[rev-vdW-DF2] ZnMe2 adsorbed on bare Rh(111), coverage 1.01 per nm², reacted: split into ZnCH3 (on Rh) and CH3 (on Rh), 1 Zn-C bond opened: shortest bond from adsorbate Zn to surface Rh = 2.61 Å